Simulation summary

1. amorphous In-Ga-Zn oxide (In:Ga:Zn = 10:1:1), O atom (bonded to 4 In; 3.84 Å from the defect) at interstitial H (charge +1; as a hydroxyl; nearest metals In at 2.6 Å, In at 2.6 Å, Ga at 2.7 Å, In at 3.1 Å and Zn at 3.2 Å): HSE06 on r²SCAN geometries (remark: such values missed their lab check; a learned potential made the glass) quadrupole coupling C_Q of ¹⁷O 1.44 MHz
2. hydroxylated monoclinic HfO2 (001) surface with 7.6 bridging OH/nm², after uptake of 5.7 HCl/nm², A = 1.05 nm² per surface cell: RPBE//r²SCAN+rVV10 (remark: a rebuilt layer, which a real surface needn't reach) shift of the vacuum level from the unmodified surface (against the potential deep in the slab) 1.81 eV
3. bare Ru(0001), reaction Hf(NMe2)4 → Hf(NMe2)3* + NMe2* (Hf(NMe2)4 = tetrakis(dimethylamido)hafnium) at a full inhibitor layer of methoxytrimethylsilane (bound by SiMe3(OMe) → SiC4H11O* + ½ H2; 2.5 per nm²), less one molecule per cell,, 1.57 nm² cell, gas at 10 Pa: transition-state theory on optB88-vdW//r²SCAN+rVV10 (remark: not checked against measurements; from a constrained structure, not a true saddle; with estimated vibrations) log10 of the rate constant of the reaction from the adsorbed state in s⁻¹ (250 °C) 9.1
4. the W-terminated WC-type WC(0001) / fcc Rh(111) junction, listed from the bottom up, matched at 13:16 surface cells, strained by up to 1.2%, each crystal's close-packed rows turned from the last one's by 14°: LAK + Landauer transport (remark: the same calculation in r2SCAN missed its lab check on sharp joins of pure metals; an idealized interface; sensitive to the cell, as the crystal has few channels; a lower structure may exist) specific resistance 7.21 fΩ m², mean electron reflection probability (incident from the lower WC) 43.5 %, mean electron reflection probability (incident from the upper Rh) 95.7 %, Landauer conductance per area 0.09657 ×10¹⁵ S/m²